| compound | symmetry | functional | cell volume per atom [Å3/atom] |
|---|---|---|---|
| GdNi2Ir3 | P6/mmm | r²SCAN | 15.7 |
| Re₂La₃N₆ | I4/mmm | r²SCAN | 14.1 |
| Ta3As2Te2 | R3m | r²SCAN | 21.9 |
| InAg₄Sr | P6̄m2 | r²SCAN | 22.5 |